formula  case  theory  remark  result
methylated amorphous SiO2 (a model of SiOCH), with 2.8 Si-CH3 and 1.4 OH per nm²  reaction O-H* + AlH3(NMe3) → O-AlH2(NMe3)* + H2 (AlH3(NMe3) = trihydrido(trimethylamine)aluminium) at a full inhibitor layer of (dimethylamino)trimethylsilane (bound by SiMe3(NMe2) + H* → SiC3H9* + C2H7N; 0.7 per nm²), 1.45 nm² cell, gas at 10 Pa  transition-state theory on HSE06-D3(BJ)//r2SCAN+rVV10  not checked against measurements; one patch of a glass that a learned potential made; the slab may have a lower form; with estimated vibrations  log10 of the rate constant from the adsorbed state in s⁻¹ at 250 °C -2.1
aminated monoclinic HfO2(001), with 3.8 bridging NH2 and 3.8 bridging OH per nm²  reaction O-H* + MoO2Cl2 → O-MoO2Cl* + HCl at a full inhibitor layer of aniline (bound by aniline + NH2* → C6H6N* + NH3; 3.8 per nm²), less one molecule per cell,, 1.06 nm² cell, gas at 10 Pa  transition-state theory on HSE06-D3(BJ)//r2SCAN+rVV10  not checked against measurements; from a constrained structure, not a true saddle; the slab has a lower form; the true top may be higher; with estimated vibrations  log10 of the rate constant from the adsorbed state in s⁻¹ at 400 °C 1.8
a-Al₂O₃ (7.2 OH/nm²)  reaction O-H* + MoO2Cl2 → O-MoO2Cl* + HCl at a full inhibitor layer of octylphosphonic acid (bound by OctPO3H2 → OctPO3H2*; 4.5 per nm²), less one molecule per cell,, 1.11 nm² cell, gas at 10 Pa  transition-state theory on rev-vdW-DF2//r2SCAN+rVV10  not checked against measurements; from a constrained structure, not a true saddle; one patch of a glass that a learned potential made; the reference layer relaxed to a lower form; the slab has a lower form; the top may be a constrained point on the way into the layer; with estimated vibrations  log10 of the rate constant from the adsorbed state in s⁻¹ at 400 °C 4.3
clean Ru(0001)  reaction RuO4 → RuO4* (between the inhibitors) at a full inhibitor layer of 1-hexyne (bound by BuCCH → C6H9* + ½ H2; 6.3 per nm²), less one molecule per cell,, 1.57 nm² cell, gas at 10 Pa  transition-state theory on optB88-vdW//r2SCAN+rVV10  not checked against measurements; from a constrained structure, not a true saddle; the adsorbed precursor is ionized, so this holds only at about one per cell; the top may be a constrained point on the way into the layer; with estimated vibrations  log10 of the rate constant from the adsorbed state in s⁻¹ at 250 °C 9.2
bare Cu(111)  reaction [C8H17O3P]H* + HfCp(NMe2)3 → [C8H17O3P]Hf(C5H5)(NMe2)2* + HNMe2 (HfCp(NMe2)3 = (cyclopentadienyl)tris(dimethylamido)hafnium) at a full inhibitor layer of octylphosphonic acid (bound by OctPO3H2 → PC8H18O3* + ½ H2; 5.4 per nm²), 1.48 nm² cell, gas at 10 Pa  transition-state theory on optB88-vdW//r2SCAN+rVV10  not checked against measurements; from a constrained structure, not a true saddle; with estimated vibrations  log10 of the rate constant from the adsorbed state in s⁻¹ at 250 °C -94.6
bare TiN(100)  reaction [C7H8N]* + MoO2Cl2 → Cl* + [C7H8N]MoO2Cl at a full inhibitor layer of p-toluidine (bound by toluidine → C7H8N* + ½ H2; 5.6 per nm²), 1.78 nm² cell, gas at 10 Pa  transition-state theory on optB88-vdW//r2SCAN+rVV10  not checked against measurements; from a constrained structure, not a true saddle; other bonds change too; the top may be a constrained point on the way into the layer; with estimated vibrations  log10 of the rate constant from the adsorbed state in s⁻¹ at 400 °C -28.7
Si(100)-(2×1), with one H on each dimer atom  reaction Hf(MeCp)2Me(OMe) → Hf(MeCp)2(OMe)* + Me* (opening one of the surface's Si-Si bonds; Hf(MeCp)2Me(OMe) = methoxo(methyl)bis(methylcyclopentadienyl)hafnium), 1.18 nm² cell, gas at 10 Pa  transition-state theory on optB88-vdW//r2SCAN+rVV10  r2SCAN+rVV10 missed its lab check on sticking probabilities; from a constrained structure, not a true saddle; with estimated vibrations  log10 of the rate constant from the adsorbed state in s⁻¹ at 250 °C -2.2
amorphous Si3N4 with 4.3 NH2 and 4.3 NH per nm²  reaction Ir(MeCp)(chd) → Ir(MeCp)* + chd (Ir(MeCp)(chd) = (1,3-cyclohexadiene)(methylcyclopentadienyl)iridium), 1.16 nm² cell, gas at 10 Pa  transition-state theory on HSE06-D3(BJ)//r2SCAN+rVV10  r2SCAN+rVV10 missed its lab check on sticking probabilities; a higher saddle may lie on the way; a lower path may exist; its edge-sharing tetrahedra may be unusually reactive; one patch of a glass that a learned potential made; the saddle covers only part of the step; the slab has a lower form; with estimated vibrations  log10 of the rate constant from the adsorbed state in s⁻¹ at 250 °C -19.3
bare W(110)  reaction [C5H14NSi]* + HfI4 → I* + [C5H14NSi]HfI3* at a full inhibitor layer of (dimethylamino)trimethylsilane (bound by SiMe3(NMe2) → SiC5H14N* + ½ H2; 2.0 per nm²), 1.48 nm² cell, gas at 10 Pa  transition-state theory on optB88-vdW//r2SCAN+rVV10  not checked against measurements; the top may be a constrained point on the way into the layer; with estimated vibrations  log10 of the rate constant from the adsorbed state in s⁻¹ at 250 °C -0.3
bare Pt(111)  reaction [C5H4N]* + MoCl5 → Cl* + [C5H4N]MoCl4* at a full inhibitor layer of pyridine (bound by pyridine → C5H4N* + ½ H2; 4.2 per nm²), 1.67 nm² cell, gas at 10 Pa  transition-state theory on rev-vdW-DF2//r2SCAN+rVV10  not checked against measurements; each molecule is taken to wait as the bound ion; from a constrained structure, not a true saddle; the adsorbed precursor is ionized, so this holds only at about one per cell; with estimated vibrations  log10 of the rate constant from the adsorbed state in s⁻¹ at 400 °C -0.7
hydroxylated (0001) surface of wurtzite ZnO with 5.6 bridging OH groups per nm²  reaction Hf(NEtMe)4 → Hf(NEtMe)3* + NEtMe* (with further changes of bonds; Hf(NEtMe)4 = tetrakis(ethylmethylamido)hafnium), 1.08 nm² cell, gas at 10 Pa  transition-state theory on rev-vdW-DF2//r2SCAN+rVV10  this method missed its lab check on sticking probabilities; crowded by its periodic images; includes a rearrangement of the surface; the polar slab has an unscreened field  log10 of the rate constant from the adsorbed state in s⁻¹ at 250 °C 7.3
distorted bare cubic TaN(100) surface  reaction Ru(EtCp)2 → C14H17Ru* + H* (by C-H scission, on the surface's metal atoms; Ru(EtCp)2 = bis(ethylcyclopentadienyl)ruthenium), 1.54 nm² cell, gas at 10 Pa  transition-state theory on optB88-vdW//r2SCAN+rVV10  r2SCAN+rVV10 missed its lab check on sticking probabilities; a higher saddle may lie on the way; a structure isn't fully relaxed; its electronic state is in doubt; the ideal slab's distortion is peculiar to this cell; with estimated vibrations  log10 of the rate constant from the adsorbed state in s⁻¹ at 250 °C 3.0
wurtzite CoO(0001) with 5.7 bridging OH per nm² (a model of cobalt's native oxide)  reaction Ru(tmm)(CO)3 → Ru(tmm)(CO)2* + CO (Ru(tmm)(CO)3 = tricarbonyl(trimethylenemethane)ruthenium) at a full inhibitor layer of aniline (bound by aniline + OH* → C6H6N* + H2O; 3.6 per nm²), 1.40 nm² cell, gas at 10 Pa  transition-state theory on rev-vdW-DF2//r2SCAN+rVV10  not checked against measurements; from a constrained structure, not a true saddle; this method nearly closes the oxide's gap; with estimated vibrations  log10 of the rate constant from the adsorbed state in s⁻¹ at 250 °C -10.4
amorphous MoO3 with 4.1 OH per nm² (a model of molybdenum's native oxide), carrying the product of Mo(cht)(CO)3 → Mo(cht)(CO)2* + CO  reaction Mo(cht)(CO)2* + H2 → MoH(cht)(CO)2* + H* (with that H on an atom that held the fragment), 1.46 nm² cell, gas at 10 Pa  transition-state theory on HSE06-D3(BJ)//r2SCAN+rVV10  not checked against measurements; a higher saddle may lie on the way; a lower path may exist; a spin crossing wasn't calculated; one patch of a glass that a learned potential made; the adsorbed and transition states count from slightly different forms of the surface; the precursor's own reaction is doubtful; the reference surface relaxed to a lower form; the surface rearranged as it relaxed; with estimated vibrations  log10 of the rate constant from the adsorbed state in s⁻¹ at 250 °C -5.4
OH-terminated hexagonal La₂O₃(0001) at a coverage of 10.0 OH nm⁻²  reaction [C4H9S]* + Ru(tmm)(CO)3 → [C4H9S]Ru(tmm)(CO)2* + CO (Ru(tmm)(CO)3 = tricarbonyl(trimethylenemethane)ruthenium) at a full inhibitor layer of butanethiol (bound by BuSH + OH* → C4H9S* + H2O; 5.8 per nm²), 1.20 nm² cell, gas at 10 Pa  transition-state theory on ωB97M-V//r2SCAN+rVV10  not checked against measurements; from a constrained structure, not a true saddle; the slab has a lower form; the surface has many forms, and lower ones may exist; with estimated vibrations  log10 of the rate constant from the adsorbed state in s⁻¹ at 250 °C -46.8
clean Mo(110)  reaction Si(OH)(OtBu)3 → Si(OH)(OtBu)2* + OtBu* (Si(OH)(OtBu)3 = tris(tert-butoxy)(hydroxy)silane) at a full inhibitor layer of (dimethylamino)trimethylsilane (bound by SiMe3(NMe2) → SiC5H14N* + ½ H2; 2.0 per nm²), 1.54 nm² cell, gas at 10 Pa  transition-state theory on rev-vdW-DF2//r2SCAN+rVV10  not checked against measurements; a higher saddle may lie on the way; from a constrained structure, not a true saddle; the inhibitors move aside, over an unknown barrier; with estimated vibrations  log10 of the rate constant from the adsorbed state in s⁻¹ at 250 °C -22.2